Calculated properties

At the harmonic transition-state theory on rev-vdW-DF2 level, the reaction Mo(CH2CHCH2)Cp(CO)2* → Mo(CH2CHCH2)(CO)2* + (Cp)* on Mo(110) precovered with 4.6 H per nm² (cell cross-section 1.75 nm^2) (remark: this method missed its lab check on clean surfaces' barriers; a bond is so stretched that an adsorbate may be little more than its pieces; an adsorbed state may be short-lived; may be too fast, as any rise to the separated fragments isn't counted; DFT didn't follow the whole path) shows a log10(k1/s⁻¹), forward step, T = 200 °C of -6.4, a log10(k1/s⁻¹), forward step, T = 300 °C of -3.0 and a log10(k1/s⁻¹), forward step, T = 400 °C of -0.6.

According to harmonic transition-state theory on r2SCAN+rVV10//rev-vdW-DF2, the conversion of adsorbed CH2C(O)O and adsorbed oxygen into adsorbed CHC(O)O and adsorbed OH on Ru(10-15) (remark: the same calculation in rev-vdW-DF2 missed its lab check on barriers) has a common logarithm of the rate constant of the forward reaction in s⁻¹ per site, at 200 °C and unit coverages of -1.4, a common logarithm of the rate constant of the forward reaction in s⁻¹ per site, at 300 °C and unit coverages of 1.2, a common logarithm of the rate constant of the forward reaction in s⁻¹ per site, at 400 °C and unit coverages of 3.0 and a common logarithm of the rate constant of the back reaction in s⁻¹ per site, at 300 °C and unit coverages of 2.9.